Calculated properties

When a Ta substitutional on Hf in ferroelectric orthorhombic hafnia (charge -2, spin 1/2, about C1 symmetry, nucleus: Hf with 7 O at 2.07 to 2.21 Å, 3.51 Å from the atom with the most spin) is calculated with PBEsol on HSE06 geometries (remark: this charge is never the stable one; the electron may be partly the host's own), the net spin on the atom (in its Voronoi cell) is 0.006 electrons.